Calculated properties

* CsHgAlCl6 (#149): HSE06 computed direct band gap 4.179 eV, modulus of rigidity (Hill average) 5.35 GPa, E_Hill 14.55 GPa, C11 32.60 GPa, C12 21.19 GPa, C13 9.99 GPa
* Ti3AsO2 (#164): PBEsol formation enthalpy -1.84 eV/atom
* Sr2CdGeN (#11), -3% isotropic strain within the (001) plane: HSE06 computed band-gap energy 0.00 eV
* Al2W5 (R-3m): EAM (force field) wavenumber of the lowest-lying optical phonon at the Brillouin zone centre (negative if imaginary) 118.6 cm-1
* MnNbGaC (#187): PET-OMat-S (machine-learned potential) cell volume per atom 13.0 Å³/atom
* Ge5C3 (#215): PET-OMat-S (machine-learned potential) formation enthalpy 0.57 eV/atom
* MgScAlTe4 (#82), uniaxially strained by +0.5% along [110]: PBEsol electron band mass 0.51 m_e
* NbSn4S6Se4 (#156): rVV10 formation enthalpy -0.50 eV/atom
* WPd3 (#123): PBEsol+SOC N(E) within ~0.2 eV of EF 0.801 states/eV per atom
* LiInO2 (#166): PBEsol (remark: doubtful: the cell is unstable against strain in DFT) C11 177.7 GPa, C12 67.60 GPa, C13 55.61 GPa, C33 257.4 GPa, C44 -12.81 GPa
* LaY3Zn3Ga (R3m), R3m order with 50% unlike pairs: r2SCAN N(E) within ~0.4 eV of EF 0.762 states/eV per atom
* Rb2LiCrI6 (#164): WC (remark: doubtful) electron band mass 0.99 m_e